First-principles data

| Crystal | Case | Theory | Remark | Result |
|---|---|---|---|---|
| subsurface P interstitial in Ti(0001) | 1.9 P atoms/nm², lowest-energy site 2.15–4.3 Å below the surface | r²SCAN+rVV10 on rescaled rev-vdW-DF2 geometries | the same calculation in rev-vdW-DF2 missed its lab check on pure metals; magnetic, but relaxed without spin; a whole plane shifted sideways, so it may depend on the slab's size | absorption energy (P taken from gaseous PH3 minus 3/2 H2, negative if exothermic) -1.82 eV; energy relative to P on the surface 0.71 eV |
| subsurface N interstitial in Nb(110) | 1.6 × 10¹⁴ N atoms/cm², most stable position down to a depth of 2.15 Å | r²SCAN+rVV10 on rescaled rev-vdW-DF2 geometries | the same calculation in rev-vdW-DF2 missed its lab check on pure metals | absorption energy (N taken from gaseous NH3 minus 3/2 H2, negative if exothermic) -1.60 eV; energy relative to N on the surface 0.41 eV |